SiHI2 + HBr abstraction channel of the gas-phase Br + SiH2I2 reaction / ωB97X-D3(BJ) / reacting Si-H bond length in reactant 1 1.48 Å / Mayer bond order of the reacting Si-H bond in the first reactant 0.94 / Hirshfeld charge q_Si in reactant 1 0.24 e
α-cristobalite SiO2(101) surface with 4.9 single silanol groups/nm², reaction Ge-O-H* + GaMe3 → Ge-O-GaMe2* + CH4 (next cycle's ligand exchange; following O-H* + GeCl4 → O-GeCl3* + HCl and then O-GeCl3* + H2O → O-GeCl2(OH)* + HCl and then O-GeCl2(OH)* + H2O → O-GeCl(OH)2* + HCl and then O-GeCl(OH)2* + H2O → O-Ge(OH)3* + HCl; the grafted Ge is bonded to one O of the surface), simulation box cross-sectional area: 1.63 nm2 / HSE06-D3(BJ)//r2SCAN+rVV10 with a CCSD(T) cluster correction (remark: not checked against measurements) / energy of adsorption of the unreacted species (exothermic taken as negative) -0.88 eV / E(separated products) − E(separated reactants) -1.42 eV / reaction energy from isolated reactants to adsorbed products (before desorption) -1.65 eV / desorption energy of the gas-phase product 0.23 eV
Si DB backed by three N atoms near the interface of Si3N4 with the polar faces of Al0.25Ga0.75N, 1.0 Å into the amorphous Si3N4 from interface 2, the N face, (000-1), of Al0.25Ga0.75N against Si3N4, total charge 0, reaction: Si-H + NH3 → Si-NH2 + H2 / HISS + transition-state theory with a kT/h prefactor (remark: one path at one site in one model; not checked against measurements) / log10 of the zero-point-energy-corrected forward reaction frequency in Hz (s⁻¹) at 125 °C -13.4 / log10 of the zero-point-energy-corrected forward reaction frequency in Hz (s⁻¹) at 400 °C -2.4 / log10 of the backward rate constant in s⁻¹, including ZPE correction, at 125 °C -3.9 / log10 of the backward rate constant in s⁻¹, including ZPE correction, at 400 °C 3.2
an O vacancy near the interface of amorphous La2O3 on amorphous SiO2, 4.6 Å into the amorphous SiO2 from interface 2, at a site bonded to 2 Si / r2SCAN (remark: one site in one model; includes a wider rearrangement of the stack; not converged with the cell's size; the same calculation in HSE06 missed its lab check) / effective correlation energy U_eff at charge state 0 4.46 eV
β-Si3N4(0001) surface terminated with 6.0 NH2 and 6.0 NH per nm², band of the rock of NH2 bonded to Si (mixed with the antisymmetric Si-N stretch of NH bonded to two Si; 2 modes per cell) at the reacting site before the step N-H* + SiH3(NiPr2) → N-SiH3* + HNiPr2, computational cell 1.5 nm² in area / r2SCAN+rVV10 (remark: not checked against measurements; less sure, as it couples to atoms that were held) / infrared band strength per cell for out-of-plane polarisation 5.6 km/mol
BAs (F-43m), under [210] uniaxial tensile stress / r2SCAN / volume strain εV in tension at ε = 15% 11.1 % / volume strain εV in tension at ε = 17.5% 12.8 % / volume strain εV in tension at ε = 20% 14.3 % / volume strain εV in tension at ε = 22.5% 15.8 % / volume strain εV in tension at ε = 25% 17.1 % / volume strain εV in tension at ε = 27.5% 17.9 %
oxygen vacancy (V_O) in the vicinity of the HfO2/GaAs(110) interface, 0.8 Å into the amorphous HfO2 from interface 1, the upper (110) face of GaAs against HfO2, at a site bonded to 1 Ga + 2 Hf / HSE06 (remark: one site in one model) / total spin moment in charge state +2 0.00 μB / minimum Ga-Hf distance across the vacancy (q = +2) 3.80 Å
gaseous Y(iPr-fmd)3⁺, doublet, cation of: tris(N,N'-diisopropylformamidinato)yttrium / ωB97X-D3(BJ) / net Hirshfeld charge on the Y atom 0.67 e / least positive Hirshfeld charge on one N,N'-diisopropylformamidinato ligand -0.09 e / most positive Hirshfeld charge on one N,N'-diisopropylformamidinato ligand 0.53 e / unpaired spin population on yttrium from Hirshfeld analysis 0.01 / lowest Hirshfeld spin population on one N,N'-diisopropylformamidinato ligand 0.00 / highest Hirshfeld spin population on one N,N'-diisopropylformamidinato ligand 0.98